First-principles data

[rev-vdW-DF2] Hf/N-terminated HfN(100) with adsorbed HfNBr₂ (remark: the program warned about an electronic state): shortest bond from adsorbate Hf to surface N = 2.13 Å, shortest bond from adsorbate Hf to surface Hf = 2.99 Å, shortest bond from adsorbate Br to surface Hf = 2.85 Å, shortest bond from adsorbate N to surface Hf = 2.01 Å, Hf-Br bond length within the adsorbate = 2.64 Å, Hf-N bond length within the adsorbate = 1.86 Å
[r²SCAN+rVV10] Hf(OtBu)4 adsorbed on amorphous Si3N4 with 4.3 NH2 and 4.3 NH per nm², coverage 0.43 per nm², intact (remark: one small patch, and a learned potential made the glass; the surface is metastable, as it has a lower form): shortest bond from adsorbate Hf to surface N = 2.61 Å, shortest hydrogen bond (N-H···O, from the surface's H to the acceptor) = 2.20 Å, largest change in Hf-O bond length on adsorption = 0.066 Å, largest change in C-O bond length on adsorption = 0.019 Å
[vdW-DF2] Hf(NEtMe)4 adsorbed on bare TiN(100), 0.56 intact molecules per nm²: shortest bond from adsorbate Hf to surface N = 2.38 Å
[rev-vdW-DF2] Hf(NMe2)4 adsorbed on bare cubic TaN(100), distorted, 0.65 intact molecules per nm² (remark: the thin slab distorts; the surface is metastable, as it has a lower form): shortest bond from adsorbate Hf to surface N = 2.10 Å